Computed values

With DD-PBE0 on HSE06 geometries, we obtain for a vacancy of N next to interstitial H in wurtzite AlN (P63mc) (charge -1, spin 1/2, about C1 symmetry, nucleus: Al with 3 N at 1.90 to 1.94 Å, 3.07 Å from the atom with the most spin) (remark: the isotropic part lacks core polarization) an a_iso(²⁷Al) of 199 MHz and a ²⁷Al anisotropic hyperfine constant b (A∥ = a + 2b) of 16.1 MHz.
With DD-PBE0 on HSE06 geometries, we obtain for a C(Al) center in α-Al2O3 (charge +2, spin 1/2, about C1 symmetry, nucleus: Al with 6 O at 1.86 to 2.02 Å, 2.02 Å from the atom with the most spin) (remark: the isotropic part lacks core polarization) an a_iso(²⁷Al) of -10.7 MHz and a ²⁷Al anisotropic hyperfine constant b (A∥ = a + 2b) of 1.00 MHz.